Calculations on substitutional N on the O site in monoclinic InGaZnO$_4$ (indium gallium zinc oxide) (P2/m, #10) (with its cations ordered, on the O site with 2 Ga + 2 Zn neighbours at a mean 1.99 Å, net spin 2 μB at charge +1 and 1 μB at charge 0, in a metastable form at charge 0) with HSE06 (remark: one charge is never the lowest (negative U); such barriers missed their lab check, and real ones can be far lower) yield a classical capture barrier from the configuration-coordinate curves (electron capture at charge +1) of 0.46 eV, a Marcus capture barrier (electron capture at charge +1) of 0.65 eV and a Marcus capture barrier (hole capture at charge 0) of 0.00 eV.